Computed values

At the MACE-MPA-0 (machine-learned potential) level, BaCaPdCd [R3m] (remark: without LO-TO splitting) shows a highest-frequency Γ mode without LO–TO splitting of 168 cm-1.

At the MACE-MPA-0 (machine-learned potential) level, RbNa₂AgO₂ [Pnnm] (in the RbNa₂AuO₂ lattice) (remark: without LO-TO splitting) shows a highest-frequency Γ mode without LO–TO splitting of 527 cm-1.

At the vdW-DF-C09 level, MoSiC₂ [P3m1] shows a calculated VBM–CBM gap of 0.00 eV.

At the DFT-PBEsol level, Ba₃SrAg₄Se₆ [Cm] ((100) plane strained biaxially by -1.5%) shows an E(ε) − E(0) of 3.411 meV/atom and a mean biaxial stress (tension positive) of -1.409 GPa.

According to DFT (r2SCAN), Zr₂AlIn [Pmmm] has a theoretical density of 6.530 g/cc, a nearest-neighbor distance averaged over all atoms of 3.033 Å, an a of 3.094 Å, a lattice parameter b of 4.315 Å, a unit-cell edge length c of 6.177 Å and a ⟨dNN⟩ (Al site, 12-fold coordination) of 3.063 Å.

At the DFT (r2SCAN) level, monoclinic AlNbO₄ shows a static k value of 12.4. Experimentally, AlNbO4 (C2/m) has a static permittivity of 12 (ceramic, at microwave frequency).

At the hybrid DFT (HSE06) level, BaIn₂PbO₆ [R3̄] shows a softest optical mode frequency at q = 0 (negative if unstable) of 68.69 cm-1.

At the PET-OMat-S (machine-learned potential) level, Zr₂TiAu [P4/mmm] ((100) plane strained biaxially by +1.6%) shows an E(ε) − E(0) of 5.830 meV/atom and a mean biaxial stress (tension positive) of 2.874 GPa.